Calculated properties

compound, symmetry, method, result
cubic NiCo28, I-43m, r²SCAN, site-resolved magnetic moment (Ni) 0.69 μB
monoclinic La5Sb2, C2/c, r²SCAN+rVV10, orbital-resolved DOS at E_F for La 5d (eV⁻¹ per La atom) 0.81; orbital-resolved DOS at E_F for La 4f (eV⁻¹ per La atom) 0.070; orbital-resolved DOS at E_F for Sb 5s (eV⁻¹ per Sb atom) 0.011; orbital-resolved DOS at E_F for Sb 5p (eV⁻¹ per Sb atom) 0.089
orthorhombic NpBr3, Cmcm, r²SCAN+rVV10, mean Np Bader volume 21.1 Å³; mean Br Bader volume 32.7 Å³
CdBe2Se3, Fdd2, r²SCAN, ∂E_g/∂p 61.0 meV/GPa; computed dE_g/d ln V -4.11 eV; computed rate of change of the minimum vertical gap with the natural logarithm of volume -4.11 eV; modulus of hydrostatic compression 67.3 GPa
orthorhombic AgAlSe2O6, Pna2_1, r²SCAN, E_form -1.38 eV/atom
tetragonal EuSrH2I2, P4mm, r²SCAN+rVV10, computed electronic band gap 0.88 eV
orthorhombic AuSrBaGe3, Fmmm, r²SCAN, "lightness in the CIE L*a*b* color space 72; redness (a*) -1; CIELAB b* (+ yellow, − blue) 1; chroma C* 1"
tetragonal Ga3Au4AgLa2, P-4m2, r²SCAN, λ at the reflectance dip 420 nm; reflectivity at the dip 39 %
tetragonal Ga3Pt12W, P4/mmm, r²SCAN, Pt–Ga nearest-neighbor distance 2.67 Å; d_NN(Pt–Pt) 2.74 Å; W–Pt nearest-neighbor distance 2.74 Å
orthorhombic HgTl2Cl2, Cmcm, r²SCAN+rVV10, electron effective mass along c 0.13 mₑ; m_e*[010] 0.71 mₑ; m_e* along a 0.78 mₑ
CsLiAgCl3, Cmcm, r²SCAN+rVV10, mean Cs Bader volume 38.3 Å³; mean Li Bader volume 3.6 Å³; mean Ag Bader volume 20.1 Å³; mean Cl Bader volume 31.1 Å³
KSnBrF2, P21/m, r²SCAN+rVV10, main component V_zz of the EFG tensor at K 1.79 ×10²¹ V/m²; K-site field-gradient asymmetry parameter 0.45; K NQCC (absolute value) 2.61 MHz; highest-frequency K NQR line 1.35 MHz; main component V_zz of the EFG tensor at Sn -21.8 ×10²¹ V/m²; Sn-site field-gradient asymmetry parameter 0.23